DFT results

Calculations on aqueous [Au(C2H3O2)(OH)]⁻ (linear, singlet, ligand bound by 1 carboxyl O; ligand, in any protonation state: acetate) with B3LYP-D4/C-PCM with 12 explicit outer waters yield an average Au–O bond distance for coordinated carboxy groups of 2.053 angstrom, a ⟨r(Au–OOH)⟩ of 2.017 angstrom, a nHB donated to outer-shell waters of 1 and a number of hydrogen bonds donated to the solute by outer-shell water molecules of 6.